Computed values

Calculations on W_Hf in ZrHfO₄ in Pc, No. 7 (net spin moment: 3 μB for charge -1, 2 μB for charge -2) with HISS (remark: one charge is never the lowest (negative U); such values missed their lab check) yield a vertical photoionisation energy for electron release from charge state -2 of 1.86 eV.

With HSE06 on r2SCAN+rVV10 geometries, we obtain for an m-ZrO₂ (001) slab in vacuum (P21/c, 2 cation layers) (nothing adsorbed on either face) (remark: this method missed its lab check; it may have no barrier to the lower form; only metastable; the k-mesh can miss a band edge) a bulk-referenced ionization potential (average of the two surfaces) of 7.95 eV.

Calculations on a surface Ru atom (bonded to 6 Al and 4 Ru, and to N of the adsorbate; 0.2 Å above the adsorbate-free surface's top heavy atom) beside intact adsorbed HNEt2 on bare RuAl(110) (coverage 1.00 per nm²) with PBEsol ΔSCF on r2SCAN+rVV10 geometries (remark: its lab check passed, but had no case like this) yield a Ru 3d5/2 binding energy shift relative to the substrate peak of 0.17 eV.

With LDA, we obtain for (Mg, Si)-codoped w-AlN with Mg on 8.33% and Si on 8.33% of cation sites ((0001) film, +1% biaxial strain, one Al₄₀Mg₄Si₄N₄₈ SQS) (remark: the same calculation in r2SCAN+rVV10 missed its lab check) an electromechanical coupling factor kt² of 10.8 %.

With PBEsol, we obtain for ZnZr₂ in I4/mmm, No. 139 (r2SCAN-optimized geometry) (remark: the lattice has imaginary phonons at 295 K in one or more functionals) a G/A (ballistic) across (001) of 0.600 ×10¹⁵ S/m², a G/A (ballistic) across (100) of 0.796 ×10¹⁵ S/m², a G/A (ballistic) across (110) of 0.768 ×10¹⁵ S/m², a G/A (ballistic) across (101) of 0.793 ×10¹⁵ S/m² and a G/A (ballistic) across (111) of 0.765 ×10¹⁵ S/m².

With optB88-vdW//r2SCAN+rVV10, we obtain for the reaction [C2H5S]* + Ru(tmm)(CO)3 → [C2H5S]Ru(tmm)(CO)2* + CO (Ru(tmm)(CO)3 = tricarbonyl(trimethylenemethane)ruthenium) at a full inhibitor layer of ethanethiol (bound by EtSH → C2H5S* + ½ H2; 6.1 per nm²), less one molecule per cell, on bare Cu(111) (1.48 nm² cell) (remark: not checked against measurements; from a constrained structure, not a true saddle) a ΔE‡ relative to the separated reactants of 1.36 eV and an activation barrier relative to the adsorbed state of 2.05 eV.

With RPBE//r2SCAN+rVV10, we obtain for the clean Al(111) surface after uptake of 4.8 Br atoms/nm² (surface unit cell of 0.83 nm²) (remark: a rebuilt layer, which a real surface needn't reach; r2SCAN+rVV10 missed its lab check on level shifts) a work function of 4.91 eV and a work function shift with respect to the unmodified surface of 0.89 eV.

With PBE0-D3(BJ)/SMD//B3LYP-D4, we obtain for the formation of ZrFCl(OH)₂ and Zr(OH)₄ from HCl and Zr(OH)₃(OZrF(OH)₂) in an aqueous medium (1 molar in pure water, molecules treated as undissociated, explicit solvent omitted) (remark: checked against only a few measurements) a Δ_rG(25 °C) of -29.8 kJ/mol.

With HSE06 (relaxed in HSE06), we obtain for O at an interstitial site in amorphous In-Ga-Zn oxide (In:Ga:Zn = 1:3:2 at. ratio) (site that forms a peroxide in charge state 0, with one O bonded to Ga at 1.96 Å and Zn at 2.13 Å and the other to Ga at 1.94 and 2.19 Å) (remark: a learned potential made the glass; not checked against measurements, and a related check on crystals missed; one site in one model) an effective correlation energy U of -0.89 eV.

With HSE06 on r2SCAN geometries, we obtain for a Ga atom (bonded to 6 O; to 4 O without the defect; 3.95 Å from the defect) at interstitial H (charge -1; as H on metal; nearest metals In at 1.9 Å, In at 2.0 Å, Zn at 2.8 Å, In at 2.9 Å and Ga at 3.2 Å) in a-InGaZnO (In:Ga:Zn = 1:4:1) (remark: such values missed their lab check; a learned potential made the glass; usually not the lowest form at this charge) a ⁷¹Ga quadrupolar coupling constant C_Q of 26.6 MHz.

Calculations on gaseous AuMe(NH3) (name: ammine(methyl)gold) with r2SCAN-D4//ωB97X-D3(BJ) (remark: not checked against measurements) yield a vertical IP of 8.48 eV and an adiabatic ionization energy of 8.36 eV.

With LDA, we obtain for monoclinic (P21/c) HfO2 with Al on 12.5% of the cation sites and compensating vacancies on 3.12% of the O sites, with the dopants clustered on neighbouring sites (Hf₂₈Al₄O₆₂ supercell, zero stress) a direction-averaged clamped-strain static permittivity of 16.6, a lowest principal low-frequency permittivity at constant strain, electronic plus ionic of 14.4, an intermediate principal value of the clamped static dielectric tensor of 16.6 and a largest eigenvalue of the static dielectric tensor at fixed strain of 18.9.